When Y2Ga3Al2N7 (R3m) is calculated with GGA-PBEsol, the calculated band gap is 0.80 eV.
We ran r²SCAN on Sr2HfPbO6 (I4/m) (on the lattice of Sr2HfSnO6) (remark: doubtful) and found that its hole effective mass (harmonic mean over directions) is 1.129 m_0.